Calculated properties

Q: What does r2SCAN+rVV10 give for a surface Rh atom (bonded to 9 Rh, and to W of the adsorbate; 0.1 Å above the adsorbate-free surface's top heavy atom; one of 2 alike) beside the adsorbed product of the step WCl4* → WCl3* + Cl* (earlier: WCl5 dissociates at its bond to Cl) on bare Rh(111) surface (adsorbed at an areal density of 1.01/nm²) (remark: the product may have lower forms)?
A: The minimum Rh–Rh bond length is 2.58 Å, the longest Rh–Rh bond is 2.90 Å and the d(Rh–W_ads) is 2.35 Å.